Compound  Case  Functional  Remark  Electric quadrupole interaction constant C_Q(⁶⁷Zn) [MHz]  Asymmetry parameter η of the electric field gradient tensor
underdense amorphous InGaZnO$_4$ of density 5.24 g/cm³  Zn atom (bonded to 3 O and 1 H; to 4 O without the defect; 1.75 Å from the defect) at interstitial H (charge -1; as H on metal; nearest metals Zn at 1.7 Å, Zn at 1.8 Å, Zn at 2.9 Å, In at 3.0 Å and Ga at 3.6 Å)  r2SCAN  such values missed their lab check; a learned potential made the glass; usually not the lowest form at this charge; includes a lasting rearrangement of the glass  20.9  0.73